DFT results

| Compound | System | Theory | Remark | ZPE correction to Ea,fwd with ordinary hydrogen (protium) [eV] | Zero-point energy contribution to the forward reaction barrier for deuterium [eV] | Change in reverse barrier height due to zero-point energy, H case [eV] | Zero-point correction to the reverse barrier with deuterium [eV] | Zero-point vibrational energy (ZPVE) correction to the energy of reaction, with H [eV] | Reaction-energy shift from zero-point motion for ²H [eV] |
|---|---|---|---|---|---|---|---|---|---|
| intact Zr–O bond near the amorphous ZrO₂/amorphous Al₂O₃ interface | 1.3 Å into the amorphous ZrO2 from interface 1, total charge 0, reaction: Zr-O + H2 → Zr-H + H-O | DFT-r2SCAN | one path at one site in one model; only H's modes are counted; not checked against measurements | -0.103 | -0.073 | -0.122 | -0.087 | 0.020 | 0.014 |
| an O dangling bond (backed by one Hf) near the interface of amorphous HfO2 on monolayer MoS2 | 1.4 Å into the amorphous HfO2 from interface 1, total charge +1, reaction: O-H + H on an anion → bare O + H2 | r²SCAN+rVV10 | one path at one site in one model; the atom ends bonded to another, not bare; more than one step, with one saddle converged; only H's modes are counted; not checked against measurements | -0.278 | -0.197 | -0.061 | -0.043 | -0.217 | -0.154 |
| an O vacancy near the interface of HfO2/SiO2 on Si0.75Ge0.25(001) strained to Si | 1.2 Å into the amorphous SiO2 from interface 1, the upper (001) face of Si0.75Ge0.25 against SiO2, total charge 0, reaction: Si-Si + H2O → Si-OH + H-Si | DFT-r2SCAN | one path at one site in one model; may include a change elsewhere in the stack; only H's modes are counted, with one too many at the saddle; not checked against measurements | -0.045 | -0.032 | 0.051 | 0.036 | -0.096 | -0.068 |
| C₃≡Si• defect near the nitrided SiO₂/4H-SiC interface on the (0001) and (000-1) faces | 0.7 Å into the 4H-SiC from interface 1, the Si face, (0001), of 4H-SiC against nitrided SiO2, total charge 0, reaction: Si-F + H2O → Si-OH + HF | DFT-r2SCAN | one path at one site in one model; an end point may not be fully relaxed; the path dips below its start; only H's modes are counted, with one too many at the saddle; not checked against measurements | -0.079 | -0.056 | -0.047 | -0.033 | -0.032 | -0.023 |
| Si_2O≡Si dangling bond near the Si(001)/HfO₂ interface | 0.6 Å into the Si from interface 2, the lower (001) face of Si against HfO2, total charge 0, reaction: Si-H + HF → Si-F + H2 | DFT-r2SCAN | one path at one site in one model; only H's modes are counted; not checked against measurements | -0.079 | -0.056 | 0.000 | 0.000 | -0.079 | -0.056 |
| near-interface Ge dangling bond with two O and one Ge back-bonds at GeO₂ on Ge(001) (model 2) | 1.1 Å into the amorphous GeO2 from interface 1, total charge 0, reaction: Ge• + NH3 → Ge-NH2 + H | DFT-r2SCAN | one path at one site in one model; the bonds that change differ from those named; the released atom ends up bonded, not free; a carrier stays in the bands, so the reacting atoms have another charge; only H's modes are counted; not checked against measurements | -0.160 | -0.114 | -0.121 | -0.086 | -0.039 | -0.028 |
| an O vacancy near the interface of SiO2 on the polar faces of Al0.25Ga0.75N | 1.0 Å into the amorphous SiO2 from interface 1, the metal face, (0001), of Al0.25Ga0.75N against SiO2, total charge +2, reaction: H in the O vacancy + H on a nearby anion → the vacancy + H2 | DFT-r2SCAN | one path at one site in one model; the H2 is bound to the site; only H's modes are counted, with one too many at the saddle; not checked against measurements | -0.086 | -0.061 | -0.006 | -0.004 | -0.080 | -0.057 |
| O vacancy near the interface of SiO₂ on Si₀.₅Ge₀.₅(001) at the in-plane lattice constant of Si | 0.1 Å into the amorphous SiO2 from interface 1, total charge +1, reaction: among the atoms of Si-H-Si, a step that breaks Si-H and forms Si-Si and O-H | DFT-r2SCAN | one path at one site in one model; a more direct path may be much lower; more than one step, with one saddle converged; only H's modes are counted; not checked against measurements | -0.102 | -0.072 | -0.183 | -0.129 | 0.080 | 0.057 |
| Ga DB (Sb_2O back-bonded) near Al₂O₃/GaSb(001) with Ga termination | 0.2 Å into the GaSb from interface 1, the upper cation-terminated (001) face of GaSb against Al2O3, total charge 0, reaction: Ga• + HF → Ga-F + H | DFT-r2SCAN | one path at one site in one model; the released atom ends up bonded, not free; an end point may not be fully relaxed; a higher saddle may be missing; more than one step, with one saddle converged; the path dips below its start; the path dips below its end; the reactants have a lower arrangement; the products have a lower arrangement; only H's modes are counted; not checked against measurements | -0.046 | -0.033 | 0.063 | 0.045 | -0.110 | -0.078 |
| V_O near the interface of orthorhombic Hf₀.₅Zr₀.₅O₂ with its (100) face on amorphous Al₂O₃ | 0.0 Å into the amorphous Al2O3 from interface 1, total charge +2, reaction: H in the O vacancy + H on a nearby anion → the vacancy + H2 | DFT-r2SCAN | one path at one site in one model; only H's modes are counted; not checked against measurements | -0.131 | -0.093 | -0.087 | -0.062 | -0.044 | -0.031 |
| O vacancy near the HfO₂/SiO₂/Si₀.₅Ge₀.₅(001) interface (Si₀.₅Ge₀.₅ strained to Si) | 0.7 Å into the amorphous SiO2 from interface 1, the upper (001) face of Si0.5Ge0.5 against SiO2, total charge 0, reaction: Si-Si + H2O → Si-OH + H-Si | DFT-r2SCAN | one path at one site in one model; only H's modes are counted; not checked against measurements | -0.139 | -0.098 | -0.071 | -0.050 | -0.069 | -0.048 |